Simulation summary

[HSE06 hybrid DFT] K3CeP2S8 (100) surface in P21/c, #14, outermost layer P, subsurface 2 S, from the bulk band edges: electron affinity χ = 2.41 eV
[r2SCAN meta-GGA] GaRuSbO6 (100) surface in P42nm, #102, outermost layer 3 O, subsurface GaRuSb, from the bulk band edges: electron affinity χ = 6.16 eV
[r2SCAN+U] Y3VO6 in R-3, (11-20) surface, ending in O over Y and O, from the bulk band edges: electron affinity χ = 1.92 eV
[r2SCAN+U] CrMoF6 (10-14) surface in R-3, #148, outermost layer F, subsurface F and CrMoF2, from the bulk band edges: electron affinity χ = 4.14 eV